First-principles data

When the gas-phase dissociative electron attachment e⁻ + CoCp(N2) → Co(N2) + Cp⁻ is calculated with r2SCAN-D4//ωB97X-D3(BJ) (remark: not checked against measurements; a ground state's spin is unsure), the E_th (thermochemical, 0 K) is 2.12 eV.
When a Ga atom (bonded to 4 O; 2.64 Å from the defect) at interstitial H (charge -1; as H on metal; nearest metals Ga at 1.6 Å, Zn at 1.8 Å, Zn at 2.5 Å, Ga at 2.6 Å and Zn at 2.7 Å) in amorphous InGaZnO4 quenched at 3 K/ps is calculated with HSE06 on r2SCAN geometries (remark: such values missed their lab check; a learned potential made the glass; usually not the lowest form at this charge), the ⁷¹Ga C_Q is 24.3 MHz.
When the bcc Mo(110) / 3 atomic planes of Ta-terminated rock-salt TaN(111) / bcc W(110) junction (bottom-to-top order, 6:5:6 commensurate interface supercell (surface cells per layer), max. strain 1.1%, layer-to-layer twist of close-packed rows 19°, then 19°) is calculated with r2SCAN (remark: an idealized interface), the net Bader charge per unit area of the lower Mo is -1.8 e/nm², the Bader charge per area on the TaN (positive = electron deficit) is 4.4 e/nm² and the net Bader charge per unit area of the upper W is -2.6 e/nm².
When the band of the antisymmetric N-H stretch of weakly hydrogen-bonded NH2 bonded to Ga (the higher in wavenumber of 2 such; 3 modes per cell) on GaN(0001) surface with 75% of the surface Ga sites terminated by NH2 and 25% by NH3 (simulation cell of 1.0 nm²) is calculated with rev-vdW-DF2 (remark: not checked against measurements; the slab has an unscreened polarization field), the infrared band strength per cell for out-of-plane polarisation is 0.3 km/mol.
We ran a collision-limit estimate on r2SCAN-D4//PBE0-D3(BJ) on the gas-phase reaction Si(OMe)3(OiPr) → Si(OMe)3 + OiPr (remark: not checked against measurements) and found that its common logarithm of an upper bound on the high-pressure-limit rate constant in s⁻¹ at 200 °C is -34.1, its common logarithm of an upper bound on the high-pressure-limit rate constant in s⁻¹ at 300 °C is -24.6 and its common logarithm of an upper bound on the high-pressure-limit rate constant in s⁻¹ at 400 °C is -17.9.
When pseudomorphic Mo/Rh(100) (1 ML coverage) is calculated with r2SCAN+rVV10, the vacuum level relative to the Fermi level is 5.05 eV, the nearest-neighbour distance between first-layer atoms and substrate Rh atoms is 2.69 Å, the QTAIM (Bader) charge per atom of the first layer is 0.32 e, the magnitude of the Hirshfeld spin moment per top-layer atom is 0.00 μB and the d-band centre of the outermost atomic layer, referenced to the Fermi energy is -0.24 eV.
We ran r2SCAN+rVV10//rev-vdW-DF2 on SiCl3OC(CH3)(CHC(CH3)(O))* → acac* + SiCl3* on Co/Si-terminated CoSi(100) (acac: acetylacetonate) (remark: the same calculation in rev-vdW-DF2 missed its lab check; a lower, chelated state may have been missed; only an estimate, as no saddle converged; the slab's lower magnetic state isn't used) and found that its E_a from the adsorbed reactant is 0.84 eV.
We ran ωB97M-V with measured sublimation enthalpies on the gas-to-solid reaction forming one Mo(s) from MoF6(g) and 3/2 SiH4(g), with 3/2 SiF4(g) and 3 H2(g) as by-products (remark: this method missed its lab check) and found that its reaction enthalpy ΔH at T = 298 K is -8.68 eV.
When atomic N overlayer on the Si-terminated (112) plane of WSi2 with tetragonal crystal structure (A = 1.24 nm²) is calculated with r2SCAN+rVV10//rev-vdW-DF2 (remark: not checked against measurements), the mean energy of formation per adsorbate from N2(g) at 0.8 per nm² is -1.04 eV and the mean energy of formation per adsorbate from N2(g) at 2.4 per nm² is -1.16 eV.
When 7L-MoS2 in the AbA/BcB/CaC/AbA/BcB/CaC/AbA stacking configuration (stacking sequence read from the bottom up, capital letters denote anions) is calculated with rev-vdW-DF2 with spin-orbit coupling (remark: not checked against measurements), the calculated band gap E_g is 0.74 eV.
We ran HSE06 on a substitutional C impurity at the O site (CO) in sapphire (Al2O3) (charge +3, spin 1/2, about C1 symmetry, nucleus: O with 1 C at 1.41 Å and 3 Al at 1.89 to 2.19 Å, 1.41 Å from the atom with the most spin) and found that its N_p↑ − N_p↓ in the atom's PAW sphere is 0.054 electrons.
We ran HSE06 on r2SCAN geometries on the anti-phase boundary on the (110) plane in CdTe [F-43m, #216] (one fault every 30 Å, translated parallel to the plane from the ideal position, stretched 2% along both in-plane axes) (remark: not checked against measurements) and found that its calculated decrease in band gap is 0.588 eV, its valence band edge shift with respect to the perfect crystal is 0.507 eV, its E_CBM − E_CBM(perfect crystal) is -0.081 eV and its calculated energy gap E_g of the pristine crystal (no fault) is 1.306 eV.